When rhombohedral BiAlO₃ [R3c] is calculated with HSE06 with spin-orbit coupling where it matters, over all directions, the mean electron mass is 0.50 m_e.
When La₃BiCu₂O₈ [Amm2] is calculated with r²SCAN, the density is 7.30 g/cm³, the energy above competing phases is 23 meV/atom and the cohesive energy is 5.62 eV/atom.
We ran r²SCAN on hcp Ag and found that its density is 10.33 g/cm³, its energy above competing phases is 6 meV/atom, its cohesive energy is 2.86 eV/atom and its states at Fermi level is 0.27 per eV per atom. In experiments on Ag (Fm-3m), the density is 10490 kg/m³, or 10.49 g/cm³ (>99% pure) and the cohesive energy is 2.95 eV per atom (0 K).
When Ba7Sr8MgO16 [C2/m] (no spin) is calculated with r²SCAN0, the theoretical band gap is 4.93 eV.
When LiCrGeO₄ [P4₃22] is calculated with r²SCAN+U+rVV10, the largest atomic moment is 2.42 μB, the magnetisation is 0.00 T and the lead of parallel spins over the best other order is -19 meV per magnetic atom.
We ran r²SCAN on Ca3Ir(CN)3 [P63/m] and found that its energy of formation is -0.76 eV/atom.
When BeB₂C₂ [Pmmn] is calculated with QSGW with the vertex, the band gap by QSGW with the vertex is 1.64 eV and the least direct gap by QSGW with the vertex is 2.00 eV.
We ran r²SCAN on Sm₄Cu₅P₇ (1 0 1) [I4̄2m] and found that its work function is 3.87 eV.